First-principles data

Crystal; Symmetry; Method; Remark; Result
MgTiCu4; P4/mmm; DFT-r2SCAN; -; "C11 135 GPa; C12 130 GPa; C13 86.3 GPa; C33 159 GPa; C44 70.2 GPa; C66 107 GPa"
tetragonal TaNbRuRh; I-4m2; DFT-r2SCAN; -; "Vzz(Rh) 4.71 ×10²¹ V/m²; Rh quadrupolar asymmetry parameter ηQ 0.00"
trigonal RbTlMn2Br8; P-3; r2SCAN+U+rVV10; -; "average volume of rubidium atoms by Bader partitioning 31.7 Å³; average volume of thallium atoms by Bader partitioning 19.6 Å³; average volume of manganese atoms by Bader partitioning 15.1 Å³; average volume of bromine atoms by Bader partitioning 37.7 Å³"
orthorhombic Sr2IrPdGa4; Amm2; DFT-r2SCAN; -; volume per atom 22 Å3/atom
Ba2GaGeN; P21/m; r2SCAN+rVV10; -; "bandgap pressure coefficient αP -1.5 meV/GPa; calculated hydrostatic deformation potential of the gap (dE_g/dlnV) 0.07 eV; calculated logarithmic volume derivative of the minimum direct bandgap 0.85 eV; bulk modulus 45.2 GPa"
orthorhombic Ce3YN4; Cmmm; DFT-r2SCAN; -; "N 2p orbital occupancy per atom 4.0; normalized first moment of the occupied N 2p projected density of states about EF -2.94 eV"
hexagonal LaHg2; P6/mmm; DFT-r2SCAN; -; "mean net atomic charge of La from Bader analysis 1.46 e; mean net atomic charge of Hg from Bader analysis -0.73 e"
monoclinic Mg2NbPd8; C2/m; DFT-r2SCAN; -; bulk resistivity times mean free path along the axis where the product is largest 23.0 ×10⁻¹⁶ Ω m²
orthorhombic HgS; Pmmn; r2SCAN+rVV10; -; "C11 83.3 GPa; C12 17.5 GPa; C13 34.2 GPa; C22 24.7 GPa; C23 17.8 GPa; C33 33.9 GPa"
tetragonal Hf2VGa2; P4/mbm; DFT-r2SCAN; -; "shortest Ga–Ga bond length 2.48 angstrom; minimum Hf–Ga interatomic distance 2.69 angstrom; minimum V–Ga interatomic distance 2.72 angstrom"
delta-CaTeO3; -; r2SCAN+rVV10; -; incompressibility 30 GPa
cubic YAg5; F-43m; DFT-r2SCAN; -; "C11 128 GPa; C12 76.6 GPa; C44 31.7 GPa"
cubic Sr2MgSbO6; Fm-3m; DFT-r2SCAN; -; "mean net atomic charge of Sr from Bader analysis 1.64 e; mean net atomic charge of Mg from Bader analysis 1.77 e; mean net atomic charge of Sb from Bader analysis 3.09 e; mean net atomic charge of O from Bader analysis -1.36 e"
triclinic AgCd2ZnF8; P-1; DFT-r2SCAN; -; volume per atom 14 Å3/atom
Mo3Al2Ge4; C2; DFT-r2SCAN; -; "interband ε2 at 3 eV 18; interband ε2 at 5 eV 19"
orthorhombic K3CrBrF6; Pbam; r2SCAN+U; -; "average volume of potassium atoms by Bader partitioning 20.7 Å³; average volume of chromium atoms by Bader partitioning 6.3 Å³; average volume of bromine atoms by Bader partitioning 39.3 Å³; average volume of fluorine atoms by Bader partitioning 16.5 Å³"
hexagonal MnRhZn6; P-6m2; DFT-r2SCAN; -; "μ_0M_s 0.38 T; degree of spin polarisation at the Fermi energy 10 %"
orthorhombic Sr2SnO4; Pbam; DFT-r2SCAN; -; "minimum Sn–O interatomic distance 2.02 angstrom; minimum Sr–O interatomic distance 2.49 angstrom"
tetragonal Sc2Zn2Sn; P4/mbm; DFT-r2SCAN; -; mean imaginary dielectric constant ε₂ due to interband transitions at wavelengths of 800 to 2500 nm 29
tetragonal Cu2AuZn; P4/mmm; DFT-r2SCAN; -; "lightness in the CIE L*a*b* color space 84; a* 7; b* (CIELAB color) 13; C* 15"
orthorhombic La2InBi5; Cmmm; r2SCAN+rVV10; -; "average volume of lanthanum atoms by Bader partitioning 23.8 Å³; average volume of indium atoms by Bader partitioning 27.3 Å³; average volume of bismuth atoms by Bader partitioning 33.4 Å³"
triclinic Ca2TaVO6; P-1; r2SCAN+U; -; calculated band gap 1.4 eV
monoclinic Fe2IrCl8; Cm; r2SCAN+U+rVV10 shifted to the HSE06 gap; -; "calculated energy difference ΔE (absorption onset minus band gap) 0.26 eV; direct absorption onset at α = 10 μm⁻¹ 1.89 eV; α at 589 nm (direct transitions only) 8.8 per μm; η_max of an ideal 0.5 μm thick solar cell (direct transitions only) 25.2 %"
monoclinic V2(SO4)3; C2/c; r2SCAN+U; -; "valence band effective density of states Nv at 300 K 2.1e+20 cm⁻³; ΔE to next VB (same spin) 0.00 eV; ΔE to VB top of opposite spin 1.18 eV"
2H β-CuSCN; -; DFT-r2SCAN; -; "Vzz(Cu) -2.88 ×10²¹ V/m²; Cu quadrupolar asymmetry parameter ηQ 0.00; Cu quadrupolar coupling constant CQ (absolute value) 15.3 MHz; maximum copper nuclear quadrupole resonance (NQR) frequency 7.65 MHz; Vzz(C) -2.53 ×10²¹ V/m²; C quadrupolar asymmetry parameter ηQ 0.00"
tetragonal Ti3Tc2Ag; P4/mmm; DFT-r2SCAN; -; "σ_abs/V for a small spherical nanoparticle in water at λ = 400–700 nm 8.3 μm²/μm³; σ_abs/V for a small spherical nanoparticle in water at λ = 700–1350 nm 4.0 μm²/μm³"
rhombohedral Ba3SrIrO6; R-3c; DFT-r2SCAN; -; μ_0M_s 0.063 T
GdFeO3 perovskite; -; r2SCAN+U; -; electron effective mass m* 5.20 m₀
tetragonal Ni12ZnSi3; P4/mmm; DFT-r2SCAN; -; "plasma frequency ωp 2.46 eV; rms band velocity at the Fermi level 2.08 ×10⁵ m/s; figure of merit ρ0λ 20.3 ×10⁻¹⁶ Ω m²; lowest free-carrier plasma energy 2.01 eV; highest plasma frequency ωp in any direction 2.65 eV; ρλ product along the best axis 17.7 ×10⁻¹⁶ Ω m²"
cubic Ba3P2; Ia-3; r2SCAN+rVV10; -; "formation energy relative to the convex hull 65 meV atom⁻¹; cohesive energy (E_coh) 3.95 eV per atom; theoretical density 3.75 g/cm³"
monoclinic CsLa3CBr6; C2/m; r2SCAN+rVV10; -; "effective mass of electrons normal to the (100) plane 1.5 m₀; electron effective mass along c 4.2 m₀; electron effective mass me* along the b direction 17 m₀"
Ca2FeCoB2; P-4m2; r2SCAN+rVV10; metallic, and in good metals electrons carry most of the heat; "ratio of bulk to shear moduli (K/G) 1.53; longitudinal elastic wave velocity (vl) 5.46 km s⁻¹; vt 3.22 km s⁻¹; average acoustic velocity 3.57 km s⁻¹; Debye temperature 410 K; minimum lattice thermal conductivity κ_min 0.99 W m-1 K-1"